DFT results

Al₂In₂PSb₃ (R3m, rhombohedral), -3% biaxial strain in (0001), no Poisson relaxation
functional: LAK
mean density of states in a window of roughly ±0.2 eV centred on EF: 0.025 states/eV per atom

TiRu₃ intermetallic (P6₃/mmc, hexagonal)
functional: HSE06
mean density of states in a window of roughly ±0.2 eV centred on EF: 0.916 states/eV per atom

HfS₂Te₂Zr (Cm, monoclinic)
functional: LDA
mean density of states in a window of roughly ±0.2 eV centred on EF: 0.131 states/eV per atom

Mn₃Al₂Sn intermetallic (P3̄m1, trigonal)
functional: r2SCAN+SOC
mean density of states in a window of roughly ±0.2 eV centred on EF: 0.575 states/eV per atom
largest local spin magnetic moment μ_spin: 3.340 μB
largest single-atom μ_orb (magnitude): 0.024 μB

HfV2Ga4 (I4/mmm)
functional: WC
mean density of states in a window of roughly ±0.2 eV centred on EF: 0.372 states/eV per atom

titanium indium antimonide (Ti₂InSb₃) (P4̄m2, tetragonal)
functional: HSE06
mean density of states in a window of roughly ±0.2 eV centred on EF: 0.418 states/eV per atom

Mg₃TaIr₄ intermetallic (P4/mmm, tetragonal)
functional: GGA-PBEsol
mean density of states in a window of roughly ±0.2 eV centred on EF: 0.205 states/eV per atom
Hill-averaged shear modulus GH: 101.4 GPa
aggregate Young's modulus Y (VRH): 258.4 GPa
elastic constant C11: 350.4 GPa
elastic constant C12: 94.81 GPa
elastic constant C13: 140.0 GPa

PtPd₃ intermetallic (P6̄m2, hexagonal), lattice fixed to that of PtAu₃
functional: WC
mean density of states in a window of roughly ±0.2 eV centred on EF: 2.533 states/eV per atom
Fermi velocity averaged over the Fermi surface: 2.174 10⁵ m/s